DFT results

* a Si vacancy with N in place of C beside it near the interface of SiO2 on the polar faces of 4H-SiC, 3.2 Å into the 4H-SiC from interface 1, the Si face, (0001), of 4H-SiC against SiO2: HISS (remark: one site in one model; the defect moves or rebonds away from this site; its rebonding leaves an atom further out short of a bond; a broken-symmetry spin state; the same calculation in HSE06 missed its lab check) transition level above valence band of 4H-SiC (+3/0) 0.39 eV